Simulation summary

beryllium diphosphide(101) (space group P41212) (BeP-terminated, with P beneath, from the bulk band edges) was studied in r²SCAN, where its ionisation energy equals 5.8 eV. W11MoO36(001) (space group Pmmm) (terminated by half a plane of O, with MoO beneath, from the bulk band edges) was studied in HSE, where its ionisation energy equals 8.9 eV. Within r2SCAN+U+rVV10, the (010) surface of V2Te2O7F2 (space group P-1) (ending in O over F, from the bulk band edges) is found to have an ionisation energy of 6.6 eV. Within HSE, C8H12Cu2O8P2(001) (space group P21/c) (terminated by H (out of H2P), with H (out of HO), HO, half a plane of C, O (out of HO), HP (out of H2P) and CH beneath, from the bulk band edges) is found to have an ionisation energy of 7.2 eV.